Simulation summary

At the LDA on r2SCAN+rVV10 geometries level, a polar o-phase (Pca21) ZrO<sub>2</sub> (011) film with 8 layers of metal ions and vacuum on both sides (polarization along c, 1 F⁻ adsorbed on the positive surface and 1 O replaced by F on the negative surface per 38 Å² cell) (remark: not checked against measurements; the bare film is only metastable) shows an energy change from the bare film (per pair of charges put on the faces, taking up HF and giving off H2O, negative if favorable) of -3.640 eV.

According to r2SCAN on r2SCAN+rVV10 geometries, a free-standing HfO<sub>2</sub> slab (parent phase: antipolar orthorhombic Pbca, orientation: (010), cation layers: 6) (orientation given for a 10.0 × 5.2 × 5.0 Å bulk cell, top and bottom each with 2 × (O exchanged for 2 F) per 50 Å²) (remark: not checked against measurements; the bare film is only metastable) has an energy change from the bare film (per O replaced by 2 F, taking up HF and giving off H2O, negative if favorable) of -3.142 eV.

At the LDA on r2SCAN+rVV10 geometries level, a free-standing (101) film of 12 cation layers cut from polar orthorhombic (Pca21) Hf0.5Zr0.5O2 (polar axis c, Hf and Zr in alternate planes, with 1 × (F⁻ added on the positive face and O replaced by F on the negative face) per 37 Å² cell) (remark: not checked against measurements; the bare film is only metastable) shows an energy change from the bare film (per pair of charges put on the faces, taking up HF and giving off H2O, negative if favorable) of -4.488 eV.